triclinic MgCdGe2P3As (space group P1) by r2SCAN -> volume 22.9 Å³/atom
monoclinic Cs4H4S2TeSe (space group Cm) by HSE06 -> computed band gap 3.68 eV
rhombohedral InGa2AlO6 (space group R-3), at a pressure of 2.5 GPa by PBEsol -> computed smallest direct gap 2.904 eV
HfNb3C4 (space group Pm-3m) by LDA -> formation energy -0.73 eV/atom
triclinic Zn3CdAs4O14 (space group P1) by PBEsol -> transverse speed of sound in a polycrystal 2.616 km/s, elastic Debye temperature 379.5 K
RbKNaBi (space group F-43m) by PBEsol -> bulk modulus 15 GPa
trigonal ordered Ge0.75Si0.25 (space group P3m1) by SCAN (remark: doubtful: it includes the strain energy of another functional's geometry) -> formation energy 0.03 eV/atom
triclinic ordered Al2Se2.5S0.5 (space group P1) by SOGGA -> mean electron effective mass 0.20 m_e
orthorhombic Cs2KRbSeS (space group I2_12_12_1) by GAM (remark: doubtful) -> hole mass (harmonic mean over directions) 2.595 m_e
tetragonal K2MnCl4Br2 (space group I4/mmm) by LDA -> formation energy -1.63 eV/atom
trigonal TaNb2Si2C5 (space group P3m1) by r2SCAN (remark: without LO-TO splitting) -> highest zone-center phonon frequency 807 cm-1
monoclinic K2Au2ICl3 (space group Cm) by r2SCAN -> formation energy -1.18 eV/atom
orthorhombic In2Al2P3Sb (space group Pmm2) by PBEsol -> lowest optical phonon at the zone centre (negative if imaginary) 43.80 cm⁻¹, mean lattice thermal conductivity at 300 K 14.01 W/(m K), mean lattice thermal conductivity at 300 K with a single isotope of each element 14.08 W/(m K)
tetragonal K2TeBr4I2 (space group I4/m) by HISS -> lowest optical phonon at the zone centre (negative if imaginary) 16.73 cm⁻¹
CsLiMgS2 (space group C2/m) by HSE06 -> mean distance from the S site to its first shell of neighbours 2.466 Å
trigonal ordered In0.5Ga0.5P (space group P3m1), at a pressure of 0.5 GPa by LDA (VWN) -> computed band gap 0.48 eV; vs experimental value: In0.5Ga0.5P (alloy, F-43m) at ambient pressure: band gap = 1.9 eV (298 K, direct, random alloy (disordered Ga/In))
Mg3MoP4 (space group Pmn21), -0.5% uniaxial strain along [100] by B1WC -> computed band gap 1.45 eV
monoclinic MoP2 (molybdenum diphosphide) (space group C2/m) by SCAN (remark: doubtful: it includes the strain energy of another functional's geometry) -> formation energy -0.50 eV/atom
Ti2Ge5C7 (space group R3m), +2.4% biaxial strain in the (0001) plane by r2SCAN -> strain normal to the (0001) plane -1.028 %
ReO3-type tungsten trioxide, shear strain of +4.5% between the [001] and [110] directions by LDA -> computed smallest direct gap 1.488 eV; vs experimental value: unstrained WO3 (P21/c): smallest direct gap = 3.5 eV (direct optical gap, photoelectrochemical)
monoclinic Cs2H2S (space group C2/c) by WC -> computed band gap 2.65 eV
orthorhombic Lu2O3 (lutetium oxide) (space group Pnma) by HSE06+BSE -> refractive index at 589 nm with excitons 2.131; vs experimental value: Lu2O3 (Ia-3): refractive index = 1.93 (ceramic, at 532 nm)
cubic ZrCu4Ga (space group F-43m) by LDA (remark: doubtful: it includes the strain energy of another functional's geometry) -> formation energy -0.16 eV/atom
rhombohedral ordered CdS0.25Se0.75 (space group R3m) by HSE06 (remark: without LO-TO splitting) -> highest zone-center phonon frequency 274 cm-1